Calculated properties

DFT-PBEsol gives the band of the Si-O stretch of OH bonded to Si (mixed with the motion of the slab's own bonds; 2 modes per cell) at the reacting site after the step O-H* + Si(nPr)Cl3 → O-SiCl3* + C3H8 on OH-terminated α-cristobalite SiO2(101) with 4.9 single Si-OH groups per nm² (supercell cross-section 1.6 nm²) (remark: not checked against measurements; the product may have lower forms) a surface-normal component of the infrared intensity per cell of 25 km/mol. DFT-PBEsol predicts that the band of the symmetric C-H stretch of CH2 bonded to C and Ru (2 modes per cell) at the reacting site after the step Ru(dmbd)(CO)3 → Ru(dmbd)(CO)2* + CO (dmbd = 2,3-dimethylbutadiene) on β-Si3N4(0001) with NH2 and NH coverages of 6.0 and 6.0 nm⁻² (supercell cross-section 1.5 nm²) (remark: not checked against measurements; the product may have lower forms) has a surface-normal component of the infrared intensity per cell of 18 km/mol. r2SCAN+rVV10 gives the band of the scissor of SiH2 bonded to two Si (one mode per cell) at the reacting site after the step Si2H6(g) → Si2H5* + H* (at two neighbouring top atoms (bare Si and bare Si)) on otherwise H-covered Si(111) (1.2 nm² cell) (remark: not checked against measurements; the product may have lower forms) a surface-normal component of the infrared intensity per cell of 6.9 km/mol. r2SCAN+rVV10 predicts that the band of the umbrella of CH3 bonded to Pt (the higher in wavenumber of 2 such; one mode per cell) at the reacting site after the step Pt(MeCp)Me3 → C9H15Pt* + H* (Pt(MeCp)Me3 dissociates at a C-H bond of the ring's methyl) on Ir(111) covered by a quarter monolayer of fcc-hollow O in a (2×2) structure (supercell cross-section 1.0 nm²) (remark: not checked against measurements; the product may have lower forms) has a surface-normal component of the infrared intensity per cell of 33 km/mol. rev-vdW-DF2 gives the band of the symmetric Ru-O stretch of O bonded to three Ru (the lower in wavenumber of 2 such; one mode per cell) at the reacting site after the step RuO4 → RuO3* + O* on bare (0001)-oriented Ru (supercell cross-section 1.0 nm²) (remark: not checked against measurements; the product may have lower forms) a surface-normal component of the infrared intensity per cell of 1.5 km/mol. r2SCAN+rVV10 gives the band of the O-H stretch of weakly hydrogen-bonded OH bonded to three La (the lower in wavenumber of 2 such; one mode per cell) at the reacting site before the step O-H* + HfCl4 → O-HfCl3* + HCl on hydroxylated h-La2O3(0001) slab carrying 10.0 OH groups per nm² (supercell cross-section 1.2 nm²) (remark: not checked against measurements; one of several forms of this termination) a surface-normal component of the infrared intensity per cell of 6.2 km/mol. rev-vdW-DF2 predicts that the band of the C-C stretch of CH3 bonded to C (mixed with the rock of CH3 bonded to C; one mode per cell) at the reacting site after the step Ge-H* + Hf(NEtMe)4 → Ge-NEtMe* + HfH(NEtMe)3 on Ge(100)-(2×1):H with one H bonded to each Ge of every dimer (supercell cross-section 1.3 nm²) (remark: not checked against measurements; the product may have lower forms) has a surface-normal component of the infrared intensity per cell of 0.3 km/mol. rev-vdW-DF2 gives the band of the O-H stretch of OH bonded to Al and In (one mode per cell) at the reacting site before the step O-H* + O-AlMe2* → (O)2AlMe* + CH4 (earlier: AlMe3 monomer binds at O-H and loses Me as CH4) on amorphous InGaZnO4 surface with 6.9 OH groups per nm² (supercell cross-section 1.2 nm²) (remark: not checked against measurements; one small patch, and a learned potential made the glass) a surface-normal component of the infrared intensity per cell of 17 km/mol. rev-vdW-DF2 predicts that the band of the bend of OH bonded to two Hf (the highest in wavenumber of 3 such; one mode per cell) at the reacting site before the step O-H* + O-HfCl3* → (O)2HfCl2* + HCl (earlier: HfCl4 binds at O-H and loses Cl as HCl) on hydroxylated monoclinic HfO2(-111), with 2.3 terminal OH and 2.3 bridging OH per nm² (1.3 nm² cell) (remark: not checked against measurements) has a surface-normal component of the infrared intensity per cell of 0.7 km/mol. rev-vdW-DF2 predicts that the band of the antisymmetric Mo-N stretch of N bonded to C and three Mo (the higher in wavenumber of 2 such; one mode per cell) at the reacting site after the step NMe2* → NMe* + CH3* (earlier: NMe2 is adsorbed alone) on bare (110)-oriented Mo (supercell cross-section 1.1 nm²) (remark: not checked against measurements; the product may have lower forms) has a surface-normal component of the infrared intensity per cell of 0.0 km/mol. DFT-PBEsol predicts that the band of the C-C stretch of CH bonded to two C and Rh (mixed with the bend of CH bonded to two C and Rh; the higher in wavenumber of 2 such; 2 modes per cell) at the reacting site before the step C5H5* + H* → CpH (earlier: CpH dissociates at a bond to H) on bare Rh(111) (1.0 nm² cell) (remark: not checked against measurements) has a surface-normal component of the infrared intensity per cell of 0.0 km/mol.